## Cs2ZrBrI5 in I4mm
DFT (LDA) results
remark: without LO-TO splitting
highest-frequency Γ mode without LO–TO splitting: 220 1/cm